Simulation summary

* thermal CoSi2 ALD on Co/Si-terminated CoSi2(110) using the pulse sequence Co(iPr-dad)2/SiCl4/H2, doses: 10 Pa for 2 s then 100 Pa for 10 s then 100 Pa for 10 s, with 5 s purges, iPr-dad: 1,4-diisopropyl-1,4-diazabutadiene: a mean-field microkinetic model on optB88-vdW//rev-vdW-DF2 (worse than guessing on published processes) (remark: this model missed its lab check; the model has no sink for the precursor's carbon, so any that stays limits growth; some by-products' volatility is assumed; no growth of CoSi2, with solid C favoured; that may be false, as this functional puts deposition too far uphill; the amount may depend on the film's assumed reach) net Co deposition per ALD cycle at 400 °C 0.036 atoms/nm², net Si deposition per ALD cycle at 400 °C 0.024 atoms/nm²
* a-InGaZnO (In:Ga:Zn = 2:1:3), Zn atom (bonded to 4 O; to 5 O without the defect; 3.57 Å from the defect) at an O vacancy (charge 0; the missing O was bonded to 3 In and 1 Zn; nearest metals Zn at 1.9 Å, In at 1.9 Å, In at 2.1 Å, In at 2.3 Å and Ga at 3.3 Å): LAK on r2SCAN geometries (remark: such values missed their lab check; a learned potential made the glass) ⁶⁷Zn quadrupolar coupling constant C_Q 12.6 MHz
* reaction Mo((CH3)3CN)2Cl2* + B* → Mo((CH3)3CN)2Cl* + BCl* on Mo(110) precovered with 24.0 B per nm², slab cell with a surface area of 1.75 nm²: rev-vdW-DF2 (remark: this method missed its lab check on clean surfaces' barriers; an adsorbed state may be short-lived; the barrier may be far too high, as the path may not begin at the reactant's lowest pose; the search may have missed a lower arrangement of the layer) activation barrier with respect to the separately adsorbed reactants 3.08 eV
* amorphous In-Ga mixed oxide with a molar In-to-Ga ratio of 1:1, O atom (bonded to 2 In and 1 Ga; 3.30 Å from the defect) at interstitial H (charge +1; as a hydroxyl; nearest metals Ga at 2.5 Å, In at 2.7 Å, In at 2.7 Å, Ga at 2.8 Å and In at 3.1 Å): r²SCAN (remark: not checked against measurements; a learned potential made the glass; without the cell's charged background, about 0.2 eV higher per unit of positive charge; with the core hole its sign may differ) initial-state contribution to the O 1s binding energy shift from the average over O atoms in the defect-free film -0.22 eV, change in the atom's initial-state O 1s binding energy on introducing the defect -0.29 eV
* Si0.5Ge0.5(100):OH,H with OH bonded to each dimer Si and H to each dimer Ge, on alternate sides of the row, reaction O-H* + TiCl4 → O-TiCl3* + HCl (first ligand exchange), in-plane supercell area 1.22 nm²: r2SCAN+rVV10 (remark: one random arrangement of the alloy) R(H-Cl) in the transition-state geometry, new bond 1.55 Å, R(Ti-O) in the transition-state geometry, new bond 1.88 Å, transition-state interatomic distance of the O–H bond broken in the reaction 1.21 Å, transition-state interatomic distance of the Ti–Cl bond broken in the reaction 2.91 Å, lower bound on ν‡ (imaginary mode, absolute value) 524 1/cm
* cubic magnesium oxide (Fm-3m, #225), defect pair of an O vacancy and a Sc atom occupying a Mg lattice site, charge 0, spin 1/2, about C2v symmetry, nucleus: Sc with 5 O at 2.13 to 2.25 Å, part of the defect and with the most spin: DD-PBE0 on HSE06 geometries site spin magnetisation (Voronoi-cell integration) 0.681 electrons
* amorphous GeS2, reaction Ge-S + H2S → Ge-SH + H-S of one molecule with one Ge-S bond, at one 2.22 Å bond picked as typical, with the attacked Ge bonded to 4 S, and the leaving S to 2 Ge at an angle of 106° to the bond, in the product: r2SCAN+rVV10 (remark: a learned potential made the glass) Bader atomic charge Q of the attacked germanium centre 1.40 e, Bader charge on the leaving S atom -0.32 e, q_Bader(S of the molecule) -0.36 e, Bader effective charge of the H atom that undergoes transfer 0.01 e
* CO(ads) on RuAl(110), mixed Al–Ru termination, slab cell with a surface area of 1.01 nm²: r2SCAN+rVV10//rev-vdW-DF2 (remark: not checked against measurements; the slab's lower magnetic state isn't used) E_ads per adsorbate at 1.0 nm⁻² (average, negative = bound) -2.42 eV, E_ads per adsorbate at 3.9 nm⁻² (average, negative = bound) -2.49 eV, E_ads per adsorbate at 5.9 nm⁻² (average, negative = bound) -2.49 eV, E_ads per adsorbate at 7.9 nm⁻² (average, negative = bound) -2.46 eV, E_ads per adsorbate at 8.9 nm⁻² (average, negative = bound) -2.32 eV, E_ads per adsorbate at 9.9 nm⁻² (average, negative = bound) -2.20 eV
* cubic trimolybdenum silicide (Pm-3n, #223), Be atom occupying a Mo lattice site: RPBE on r2SCAN geometries (remark: not checked against measurements) solution energy of Be relative to bulk Be and bulk Mo 1.35 eV
* clean AlAs(001)-c(4×4)β surface, reaction H2(g) → H* + H* (dissociative adsorption) at the two atoms of one dimer (bare As and bare As), at the center dimer of a dimer block, 1.28 nm² supercell: HSE06-D3(BJ)//r2SCAN+rVV10 (remark: not checked against measurements; other bonds change too) E_rxn (product vs. separated reactants) 1.10 eV
* diamond-cubic germanium (Fd-3m, #227), defect pair of an interstitial O atom and substitutional Bi, N↑ − N↓ equivalent to 1 μB at q = 0 and 0 μB at q = -1: r²SCAN (remark: one charge is never the lowest (negative U); the pair isn't bound at some charges; this method missed its lab check) E(0/-) - E_VBM 0.18 eV, E_CBM - E(0/-) 0.27 eV
* a-InGaZnO (In:Ga:Zn = 3:2:1), 12 O atoms (those within 4 Å of the defect) at an O vacancy (charge +2; the missing O was bonded to 2 In, 1 Ga and 1 Zn; nearest metals In at 2.4 Å, In at 2.5 Å, Ga at 2.6 Å, Zn at 2.9 Å and Zn at 3.0 Å): r²SCAN (remark: not checked against measurements; a learned potential made the glass; without the cell's charged background, about 0.2 eV higher per unit of positive charge) mean initial-state chemical shift in O 1s binding energy with respect to the same sites in the defect-free host 0.09 eV
* an extra Ag atom in hydrogenated amorphous silicon nitride (SiN:H) with 20% H, charge +1, Fermi level at mid-gap, mean over cells' lowest sites: PBEsol on r2SCAN geometries (remark: not checked against measurements; the glass is a bond-switching model; the glass settled further in some cells; the guest binds to a flaw of the glass in some cells) formation energy in the Ag-rich limit (bulk Ag reference) 1.66 eV, solution energy relative to a free silver atom -1.42 eV
* isolated sodium adatom on TiN(111) with NH groups filling all nitrogen sites of the next growth layer: r2SCAN+rVV10 (remark: an idealized termination) d(ad–N), shortest, most stable site 2.31 Å, perpendicular height over the clean surface's highest atom, in the most favorable site 0.54 Å, Bader charge at the most stable site 0.86 e, absolute Hirshfeld spin moment of the adatom at its most stable site 0.00 Bohr magnetons
* gaseous ZnCl(OtBu), name: (tert-butoxo)chlorozinc: binary-encounter-Bethe (BEB) theory on G0W0 levels//ωB97X-D3(BJ) (remark: not checked against measurements) total electron-impact ionization cross section at 12 eV 0.340 Å², total electron-impact ionization cross section at 15 eV 2.14 Å², total electron-impact ionization cross section at 20 eV 6.23 Å², total electron-impact ionization cross section at 30 eV 12.3 Å², total electron-impact ionization cross section at 50 eV 17.5 Å², total electron-impact ionization cross section at 70 eV 18.9 Å²
* amorphous In-Ga mixed oxide with a molar In-to-Ga ratio of 1:2, Ga atom (bonded to 4 O; 2.79 Å from the defect) at an O vacancy holding two H (charge +2; as one H on metal and a hydroxyl; the missing O was bonded to 3 Ga; nearest metals Ga at 2.0 Å, Ga at 2.1 Å, Ga at 2.3 Å, Ga at 2.8 Å and Ga at 3.1 Å): LAK on r2SCAN geometries (remark: such values missed their lab check; a learned potential made the glass; the sign means little, as η is near 1) ⁷¹Ga quadrupolar coupling constant C_Q 21.1 MHz
* H abstraction from adsorbed AlH3(N(CH3)3) to give adsorbed AlH2(N(CH3)3) and adsorbed H on Rh(111) with 6.0 Cl nm⁻² preadsorbed, slab cell with a surface area of 1.01 nm²: harmonic transition-state theory on RPBE//rev-vdW-DF2 (remark: an adsorbed state may be short-lived; it may split as it lands; the saddle has no imaginary mode on a rigid slab; the saddle is mainly another motion than the bond's breaking; may be too fast, as any rise to the separated fragments isn't counted) log10(k_f/s⁻¹) at 200 °C 12.0, log10(k_f/s⁻¹) at 300 °C 12.1, log10(k_f/s⁻¹) at 400 °C 12.1
* O interstitial near the interface of noncrystalline SiO2 on noncrystalline InGaZnO4 (model 2), 4.0 Å into the amorphous InGaZnO4 from interface 2, bonded to 2 In + 1 Zn at charge +2, bonded to 2 In + 1 Zn at charge -2, Fermi level at the VBM of amorphous InGaZnO4, against O2 molecules: HISS (remark: one site in one model; the defect moves or rebonds away from this site; not checked against measurements) defect formation energy in charge state +2 -2.05 eV, defect formation energy in charge state +1 -1.15 eV, defect formation energy in charge state 0 0.52 eV
* solid Pt(C8H8F6NO2)2 (C8H8F6NO2 has SMILES COCCN=C(C=C([O-])C(F)(F)F)C(F)(F)F), molecular crystal, SG P-1, 2 f.u./primitive cell, hypothetical packing from the Pd analog, disordered structure modeled as ordered: r2SCAN-D4//rev-vdW-DF2 (remark: the same calculation in rev-vdW-DF2 missed its lab check on differences between like compounds) enthalpy of sublimation at 298 K 131.8 kJ/mol
* amorphous SiO2 with 4.1 F per nm², etch step (*O)3SiF + Cl(g) → (*O)2SiClF + *O• (Cl• breaking the Si-O back bond, from the Si side), at a site where one Si atom starts bonded to F at 1.56, O at 1.61, O at 1.62, O at 1.63 Å, 1.45 nm² cell: r2SCAN+rVV10 (remark: this method missed its lab check on barriers; one patch of a glass that a learned potential made; one site of one small amorphous model; semilocal DFT tends to lower or remove radicals' barriers; the surface is metastable, as it has a lower form) barrier height measured from the adsorbed state 1.16 eV, reverse activation barrier relative to an intermediate 0.37 eV, overall barrier (largest rise from any state to a later one) 1.16 eV
* Si vacancy near the interface of nitridated SiO2 with the polar faces of 4H-SiC, 6.4 Å into the 4H-SiC from interface 2, the C face, (000-1), of 4H-SiC against nitrided SiO2, at a site bonded to 4 C: HSE06 (remark: one site in one model; the defect moves or rebonds away from this site; this method missed its lab check; includes rebonding) vertical 0-to--1 level measured from the valence band maximum of 4H-SiC 2.94 eV, lattice relaxation energy following the vertical 0 → -1 transition 0.90 eV, vertical -1-to-0 level measured from the valence band maximum of 4H-SiC 1.04 eV, lattice relaxation energy following the vertical -1 → 0 transition 0.99 eV, offset ΔQ of the potential energy minima in the configuration coordinate diagram, 0/-1 9.4 amu^½ Å
* cubic yttrium oxide, defect pair of a Si atom occupying an Y lattice site and a Ca atom occupying an Y lattice site, charge -1, spin 1/2, on the Y site with 6 O at a mean 2.28 Å and the Y site with 6 O at a mean 2.28 Å, about C1 symmetry, nucleus: O with 4 Y at 2.21 to 2.30 Å, 4.18 Å from the atom with the most spin: r2SCAN on HSE06 geometries (remark: this charge is never the stable one; the sign means little, as η is near 1) ¹⁷O quadrupolar coupling constant C_Q 0.89 MHz
* Cu (Fm-3m), solute Ge on the (111) surface, unreconstructed, with the B step (close-packed, with a triangular microfacet), on the vicinal (332) surface with terraces 11.7 Å wide, one Ge per 7.6 Å of step, with Ge attached to the step as an adatom: PBEsol (remark: converged only to about 0.04 eV) work function change relative to the clean surface 0.10 eV
* clean (110) face of TiO2 in the rutile structure, surface Ti atom (bonded to 5 O, and to F of the adsorbate; 1.2 Å below the adsorbate-free surface's top heavy atom; one of 2 alike) beside reacted MoF6 (split into F4MoO (with O from the slab, on O and Ti) and 2 × F (on Ti)), adsorbate coverage of 0.87 per nm²: r2SCAN on r2SCAN+rVV10 geometries (remark: other products may be lower) net Bader charge of the titanium atom in the ground state 2.32 e, Ti Bader charge (core-hole state, incl. hole charge) 2.13 e, range (max − min) of Ti 2p3/2 shifts over like atoms in the initial-state approximation 0.21 eV
* rutile germanium dioxide (P42/mnm, #136), Se atom occupying an O lattice site: DD-RSH-CAM (remark: the host's gap may be too wide) E(+/0) - E_VBM 2.72 eV, E_CBM - E(+/0) 2.47 eV
* single Na adatom on monolayer MoS2: r2SCAN+rVV10 (remark: may depend on the cell and k-mesh) d(ad–S), shortest, most stable site 2.74 Å, perpendicular height over the clean surface's highest atom, in the most favorable site 2.01 Å, Bader charge at the most stable site 0.90 e, absolute Hirshfeld spin moment of the adatom at its most stable site 0.00 Bohr magnetons
* 3C-silicon carbide (F-43m, #216), interstitial Mo atom, under the most favourable growth conditions for the dopant, Δμ_Mo = -0.3 eV relative to the elemental phase: r2SCAN with HSE06 band edges (remark: a lower state may be missing; not checked against measurements) E_form at the VBM (q = -1) 12.80 eV
* reaction SiH3Cl* → SiH2Cl* + H* on Si-terminated MnP-type RhSi(011) (axes b < a < c) precovered with 4.4 CH2CHCH2 per nm², slab cell with a surface area of 1.58 nm²: optB88-vdW//rev-vdW-DF2 (remark: the same calculation in rev-vdW-DF2 missed its lab check on clean surfaces' barriers; the layer rearranges into a higher form than its reference, and a lower one may exist; DFT didn't follow the whole path; it binds differently on the clean surface) transition-state energy relative to that on the clean surface, both referenced to the gas phase 0.88 eV
* MgZnSe2 (P-4m2), Cr on Mg's site, an ordered alloy: r2SCAN+rVV10 with HSE06 band edges (remark: this method missed its lab check on levels) zero-phonon line energy E_ZPL for capture of an electron by the defect with charge +1 1.86 eV, reorganisation energy λ for electron capture by a centre of charge +1 0.35 eV, avg. phonon energy (e⁻ capture at q = +1) 26 meV, Huang–Rhys factor (lower bound) for electron capture in the +1 charge state 13.6, classical barrier for electron capture by multiphonon emission at a center of charge +1 1.65 eV, luminescence band width at 300 K for capture of an electron by the defect with charge +1 0.33 eV
* Al (Fm-3m), Ir on Al's site at the 1/2⟨110⟩ edge dislocation, Burgers vector 1/2⟨110⟩, line along ⟨112⟩, glide plane (111), one defect per 9.8 Å of line: PBEsol (remark: the same calculation in r2SCAN missed its lab check) segregation energy to the dislocation, sign chosen so that positive means attraction 0.29 eV
* monoclinic HfO2 (P21/c), Ba on Hf's site next to Zr on Hf's site, charge -2, atom: O with 1 Zr at 1.93 Å, 1 Hf at 2.05 Å and 1 Ba at 2.40 Å, 1.9 Å from the defect: r²SCAN net Bader charge on O in the ground state -1.27 e, O Bader charge variation ΔQ with respect to the perfect lattice 0.02 e
* metathesis reaction MoH2(O)Cl2 + BH3 → MoH3(O)Cl + BH2Cl in the gas phase: collision-limit rate theory on CCSD(T)//ωB97X-D3(BJ) (remark: not checked against measurements; no saddle was found, and the real rate may be far lower; the pair may lose H2 instead) upper limit to log₁₀ k at 100 °C (high-pressure limit, k in cm³ molecule⁻¹ s⁻¹) -9.2, upper limit to log₁₀ k at 200 °C (high-pressure limit, k in cm³ molecule⁻¹ s⁻¹) -9.2, upper limit to log₁₀ k at 300 °C (high-pressure limit, k in cm³ molecule⁻¹ s⁻¹) -9.1, upper limit to log₁₀ k at 400 °C (high-pressure limit, k in cm³ molecule⁻¹ s⁻¹) -9.1